* Fe2Co2PtNi [P-3m1], (10-10) surface, 3.5 Å film: PBEsol+SOC density of states N(E) averaged over approximately E_F ± 0.2 eV 0.933 states/eV per atom, maximum atom-resolved spin moment 2.958 Bohr magnetons, maximum on-site orbital magnetic moment (absolute value) 0.072 Bohr magnetons
* Ti3Ru2 intermetallic [P4/mmm, tetragonal], (1 0 1) facet, 11.9 Å film: DFT-HSE06 density of states N(E) averaged over approximately E_F ± 0.2 eV 0.406 states/eV per atom
* zirconium cobalt germanide ZrCo4Ge6 [I-42m, tetragonal], (0 0 1) facet, 4.3 Å film: DFT-PBEsol density of states N(E) averaged over approximately E_F ± 0.2 eV 0.635 states/eV per atom
* Ba3Al2Sn2 intermetallic, (100)-oriented film, about 11 Å thick, with Cd for the outermost Al: DFT-HSE06 density of states N(E) averaged over approximately E_F ± 0.2 eV 0.616 states/eV per atom
* Ni3Fe [R-3m]: DFT-r2SCAN density of states N(E) averaged over approximately E_F ± 0.2 eV 0.930 states/eV per atom, average Fermi velocity 3.451 10⁵ m/s, spin polarisation near the Fermi level -70.35 %, maximum atom-resolved spin moment 2.898 Bohr magnetons; vs observed: Ni3Fe (Pm-3m): ordered moment = 3 μB (for Fe, ordered alloy, approximate value, neutron scattering)
* FeRhPdZn intermetallic [F-43m, cubic], (1 1 0) facet, 8.4 Å film: DFT-r2SCAN density of states N(E) averaged over approximately E_F ± 0.2 eV 0.459 states/eV per atom, maximum atom-resolved spin moment 3.498 Bohr magnetons
* Sc3ZnAl2 [P4/mmm], (110) surface, 9.3 Å film: DFT-HSE06 density of states N(E) averaged over approximately E_F ± 0.2 eV 0.468 states/eV per atom
* ScZnIn intermetallic [P-62m, hexagonal], (10-10) facet, 19.7 Å film: DFT-PBEsol density of states N(E) averaged over approximately E_F ± 0.2 eV 0.764 states/eV per atom
* PdAuSb2, (10-10) film, about 15 Å thick, with Sn for the outermost Sb: DFT-HSE06 density of states N(E) averaged over approximately E_F ± 0.2 eV 0.345 states/eV per atom
* Ir4Co [I4/m], (110) surface, 12.6 Å film: DFT-HSE06 density of states N(E) averaged over approximately E_F ± 0.2 eV 0.553 states/eV per atom, spin polarisation near the Fermi level -11.44 %, maximum atom-resolved spin moment 2.328 Bohr magnetons
* RhPd3 intermetallic [I4/mmm, tetragonal]: OFR2 density of states N(E) averaged over approximately E_F ± 0.2 eV 1.660 states/eV per atom, average Fermi velocity 2.827 10⁵ m/s, spin polarisation near the Fermi level 4.19 %, maximum atom-resolved spin moment 0.713 Bohr magnetons
* Nb2CN [P3m1, trigonal], (11-20) facet, 7.7 Å film: HISS density of states N(E) averaged over approximately E_F ± 0.2 eV 0.311 states/eV per atom